Computed values

HSE12 gives Pb₂TaO₄ [#139] (at a pressure of 2 GPa) a V/N of 14.9 A^3/atom. PBEsol on HSE06 bands+SOC gives MgGeN₂ [#160] (+3% (10-10) biaxial strain) an orientation-averaged electron mobility at 300 K of 679.7 cm² V⁻¹ s⁻¹, a mean mobility of electrons parallel to the strained plane at T = 300 K of 665.3 cm² V⁻¹ s⁻¹, a mobility of electrons along the normal to the strained plane at T = 300 K of 708.6 cm² V⁻¹ s⁻¹, a μp at 300 K (isotropic average) of 15.45 cm² V⁻¹ s⁻¹, a hole mobility at 300 K averaged over directions in the strained plane of 4.481 cm² V⁻¹ s⁻¹ and a hole drift mobility perpendicular to the plane of strain (T = 300 K) of 37.40 cm² V⁻¹ s⁻¹. LDA gives BaSrBiI [#160] a heat of formation of -1.46 eV atom⁻¹. r²SCAN gives MgScPtAg [#216] an elastic stiffness constant C44 of 52.78 GPa, an isotropic Poisson ratio (VRH) of 0.345, an aggregate compressional wave velocity VP of 4.295 km s⁻¹, an aggregate shear-wave velocity VS of 2.087 km s⁻¹ and an elastic Debye temperature θD of 268.5 K. HISS gives ZrTa₂C₂ [#71] a N(E) within ~0.2 eV of EF of 0.244 states/eV per atom. PBEsol predicts that HfWN [#157] has a V/N of 13.3 A^3/atom. PET-OMat-S (machine-learned potential) predicts that Nb₂RuN [#187] has a V/N of 13.8 A^3/atom. HSE06 predicts that Hf2TiAlC4 [Pmmm] has a calculated electronic band gap of 0.00 eV. mBJ gives ZnTe [F-43m] (+1.5% shear strain between [001] and [110]) a calculated lowest direct band-gap energy E_dir of 2.411 eV. Measurements on unstrained ZnTe (zincblende, F-43m) find a band gap of 2.28 eV (300 K). MACE-MPA-0 (machine-learned potential) gives Ta2NbC2Si [I4mm] (remark: without LO-TO splitting) a highest phonon wavenumber at q = 0 (without LO–TO splitting) of 584 cm-1. HSE06 predicts that Mg₂CaBN₃ [#194] (-0.5% (0001) biaxial strain) has a calculated electronic band gap of 0.86 eV. r²SCAN predicts that K₂HOCl [#11] has an average bond length from K to its 4 closest atoms of 2.767 Å.